Calculated properties

compound  space group  case  theory  result
Ag<sub>3</sub>Sn<sub>4</sub>SiP<sub>6</sub>  No. 121  temperature: 900, bands: hse06, carriers: electrons, doping: 19  AMSET without the carriers' screening of phonons (r2SCAN's bands fitted to HSE06's, with spin-orbit coupling)  μ<sub>e</sub> (AMSET, 900 K) 78 cm2/V·s; μ<sub>e</sub> (AMSET, 900 K, second-best axis) 75 cm2/V·s; fraction of electron scattering due to polar phonons in the pure crystal at 900 K 95 %; polar optical phonon scattering rate of electrons in the pure crystal at 900 K 53.9 per ps; electron drift mobility μ computed using AMSET at a carrier density of 10¹⁹ cm⁻³ and 900 K 67 cm2/V·s; electrical conductivity at an electron concentration of 10¹⁹ cm⁻³ and 900 K (AMSET) 111 S/cm
Cs2NaV3O9  P213  temperature: 300  Boltzmann equation in PET-MAD, on a structure that the potential relaxed and DFT didn't  mean relative phonon linewidth at 300 K (BTE, machine-learning potential) 13.20 %